MnOBr [Pmmn, No. 59] by BEEF-vdW => net spin moment 1.33 μB per atom
CaBeAsH [P3m1, No. 156] by HSE06 => volume per atom 14.5 Å^3/atom